DFT (r2SCAN) gives C5GeSi6 (space group Cm, monoclinic) a density of states within about 0.4 eV of the Fermi level of 0.079 states/eV per atom.
DFT (r2SCAN) gives Hf4Zr3N7 (space group R-3m) (+1.5% shear strain between [0001] and [1-100]) a mean distance to the nearest neighbour of 2.243 Å, a shortest distance from Hf to its first shell of neighbours of 2.212 Å and a longest distance from Hf to its first shell of neighbours of 2.295 Å.
DFT-PBEsol gives GaAl5N3P3 (space group Cm) (remark: doubtful) a hole mass (harmonic mean over directions) of 0.415 m_e.
DFT-PBEsol predicts that Fe6GaSn intermetallic (space group P-6m2, hexagonal) (spins ferromagnetic) has a net moment of 1.60 μB/atom.
DFT (LDA) predicts that cubic perovskite strontium stannate has a bulk modulus of 166 GPa.
AM05 gives CoAgCu2 intermetallic (space group Pmm2, orthorhombic) (-1.6% uniaxial strain along [001]) a net moment of 0.37 μB/atom.
DFT-PBEsol gives Al2PSb (space group R-3m, rhombohedral) a volume of 19.6 Å³/atom.
DFT (r2SCAN) predicts that the lanthanum bismuth aluminum oxide LaBiAl2O6 (space group I-42m, tetragonal) (on the lattice of LaYAl2O6) has a calculated smallest direct gap of 3.232 eV.
MACE-MPA-0 (machine-learned potential) gives the tin cadmium zinc oxide Sn2CdZnO4 (space group P4/mmm, tetragonal) an energy of formation of -0.97 eV/atom.
DFT-PBE predicts that Ga3Al2Sb5 (space group Imm2) has a hole mass (harmonic mean over directions) of 0.091 m_e.
DFT-PBE gives CrTaC2 (space group P4/mmm) a density of states within about 0.2 eV of the Fermi level of 0.506 states/eV per atom, a mean Fermi velocity of 3.371 10⁵ m/s, a spin polarisation near the Fermi level of 45.39 % and a largest spin moment on one atom of 2.009 μB.
optB86b-vdW+U gives Ge3HfO8 (space group C2/m, monoclinic) a mean electron mass of 0.27 m_e.